First-principles data

When Ge2N2O (space group Imm2) (-1% biaxial strain in the (100) plane) is calculated with GGA-PBEsol, the static dielectric constant κ is 7.8.
We ran HSE on MgHgS2 (space group Cm) (-1% biaxial strain in the (001) plane) and found that its cell length a is 13.46 Å, its lattice parameter b is 4.074 Å, its cell length c is 7.116 Å, its density is 4.987 g/cm³, its mean nearest-neighbour distance is 2.470 Å and its shortest Hg nearest-neighbour distance is 2.554 Å.
We ran GGA-PBEsol on monoclinic MnTiVSe4 (space group #8) (spins 90° spiral) and found that its average DOS within approximately ±0.4 eV of the Fermi level is 0.693 states/eV per atom, its largest on-site spin moment is 3.463 μ_B and its relative total energy (ferromagnetic start = 0) is -11.10 meV per Mn atom.
We ran SCAN on Sr3Al3Ge2TaO14 (space group P321) (on the lattice of Sr3Ga3Ge2TaO14) and found that its calculated energy band gap is 4.52 eV.
When tetragonal AgAuCdSiSe4 (space group #82) is calculated with HSE, the calculated energy band gap is 0.98 eV.
When PbCd2SeTe2 (space group Cm) is calculated with r²SCANh, the calculated E_g (direct) is 2.286 eV.
When monoclinic Ru3Ni2Co2 (space group #12) is calculated with MACE-MPA-0 (machine-learned potential), the average volume per atom is 12.4 A^3/atom.
When monoclinic Pt7In3 (space group #12) is calculated with GGA-PBEsol, the average DOS within approximately ±0.2 eV of the Fermi level is 0.557 states/eV per atom.
When CaK2I4 (space group C2/m) (on the lattice of CaTl2I4) is calculated with evGW0@r²SCAN, the calculated energy band gap is 6.16 eV.
When WIrCu (space group I4mm) is calculated with vdW-DF-cx, the calculated energy band gap is 0.00 eV.
When MgHg5Te6 (space group P3m1) (+1.5% uniaxial strain along [11-20]) is calculated with PBEsol+D3(BJ), the calculated E_g (direct) is 0.211 eV.
We ran GGA-PBEsol on CsNaCd2P2 (space group P4mm) (remark: doubtful: the gap is so narrow that the bands may be inverted) and found that its conduction-band effective mass is 0.07 m_e.
We ran r²SCAN on tetragonal Co4Fe2PtNi3 (space group #99) and found that its formation enthalpy is -0.08 eV/atom.
We ran PET-OMat-S (machine-learned potential) on tetragonal Pd9Ni2Au (space group #123) and found that its average volume per atom is 14.9 A^3/atom.
When tetragonal VNi7Ge2 (space group #139) is calculated with MACE-MPA-0 (machine-learned potential), the lowest Γ-point phonon frequency excluding acoustic modes (imaginary reported as negative) is 95.66 cm^-1.
When tetragonal UNiBi2 (space group #129) is calculated with HSE (remark: not the ground state; doubtful: it includes the strain energy of another functional's geometry), the formation enthalpy is -0.44 eV/atom.
When tetragonal Mg5RhCu (space group #123) (on the lattice of Mg5RhAg) is calculated with HSE, the elastic stiffness coefficient c33 is 65.27 GPa, the elastic stiffness coefficient c44 is 27.11 GPa, the ν (Hill average) is 0.291, the polycrystalline longitudinal sound velocity is 4.844 km/s, the polycrystalline transverse sound velocity is 2.628 km/s and the θ_D^el is 322.5 K.
We ran PET-OMat-S (machine-learned potential) on Ta2W4Mo (space group R-3m) and found that its formation enthalpy is -0.12 eV/atom.
We ran HSE06@PBE on rhombohedral Ag2MgC2O6 (space group #148) (on the lattice of Na2MgC2O6) and found that its calculated E_g (direct) is 3.599 eV.
We ran PET-OMat-S (machine-learned potential) on orthorhombic RuNi5Si6 (space group #25) (remark: doubtful: it relaxed to a cell whose proportions differ from the given one's by over 8%; without LO-TO splitting) and found that its highest-frequency Γ mode without LO–TO splitting is 413 cm^-1.
We ran HSE on orthorhombic Cs2KRbMg2Cd2Sb4 (space group #42) (+1.2% uniaxial strain along [100]) and found that its average volume per atom is 35.8 A^3/atom.
When Ta3WC4 (space group Pm-3m) is calculated with PET-MAD-S 1.6 (machine-learned potential), the lowest Γ-point phonon frequency excluding acoustic modes (imaginary reported as negative) is -97.58 cm^-1.
When cubic ZnN2O6 (space group #205) is calculated with HSE06@PBE, the calculated E_g (direct) is 5.596 eV.
We ran r²SCAN on trigonal Co6N (space group #162) (no spin) and found that its average DOS within approximately ±0.2 eV of the Fermi level is 2.386 states/eV per atom.